cubic Ta₃Al in #223
functional: WC
average volume per atom: 17.2 Å3/atom